Simulation summary

ZrTiSn in P4/nmm, #129
functional: DFT-r2SCAN
unit-cell parameter a: 4.027 Å
c lattice constant: 7.754 Å
theoretical density: 6.808 g/cm^3
avg. NN distance rNN: 2.881 Å
minimum interatomic distance: 2.848 Å

HgZn3S3Se in R3m, #160
functional: DFT-HSE06
unit-cell parameter a: 3.966 Å
c lattice constant: 39.05 Å

WSeTe in Pmmn, #59, As atom occupying a Se lattice site, 1 of 8 replaced
functional: r2SCAN+rVV10
unit-cell parameter a: 3.427 Å
cell length b: 13.74 Å
c lattice constant: 5.928 Å
mean dopant-site bond length (CN = 3): 2.546 Å
ΔV_atom/V_atom: -0.488 %

Sn3S2Se4, ultrathin sheet
functional: DFT-PBEsol
unit-cell parameter a: 3.750 Å
cell length b: 9.898 Å
avg. NN distance rNN: 2.627 Å
distance between the outermost atomic planes: 3.265 Å
mean bond length at the Sn site for 6-fold coordination: 2.661 Å